DFT results

When a nearest-neighbor Mn_Ga–Mg_Ga pair in wurtzite gallium nitride (charge -1, spin 2, about Cs symmetry, nucleus: Ga with 4 N at 1.92 to 1.96 Å, 3.21 Å from the atom with the most spin, mean of 2 alike) is calculated with r2SCAN on HSE06 geometries (remark: the isotropic part lacks core polarization; in a test radical the isotropic part was over 25% off the all-electron value), the ⁶⁹Ga isotropic hyperfine coupling is 12.9 MHz and the dipolar hyperfine coupling T(⁶⁹Ga) (A∥ = A_iso + 2T) is 0.72 MHz.